{"formula": "Fe14RuIr", "sg": "Cmmm", "xc": "DFT-r2SCAN", "states at the Fermi level per eV per atom of its element (Fe 3d)": 0.58, "states at the Fermi level per eV per atom of its element (Ru 4d)": 0.93, "states at the Fermi level per eV per atom of its element (Ir 5d)": 0.51}
{"formula": "Sn2GaMg2", "sg": "Cmc21", "xc": "DFT-r2SCAN", "states at the Fermi level per eV per atom of its element (Ga 4s)": 0.13, "states at the Fermi level per eV per atom of its element (Ga 4p)": 0.26, "states at the Fermi level per eV per atom of its element (Sn 5s)": 0.048, "states at the Fermi level per eV per atom of its element (Sn 5p)": 0.41}
{"formula": "Mg2Pd3Au4", "sg": "C2/m", "xc": "DFT-r2SCAN", "states at the Fermi level per eV per atom of its element (Pd 4d)": 0.26, "states at the Fermi level per eV per atom of its element (Au 5d)": 0.082}
{"formula": "ordered LiMg1.5Cd0.5Au", "sg": "P-4m2", "xc": "DFT-r2SCAN", "states at the Fermi level per eV per atom of its element (Au 5d)": 0.041, "states at the Fermi level per eV per atom of its element (Cd 4d)": 0.005}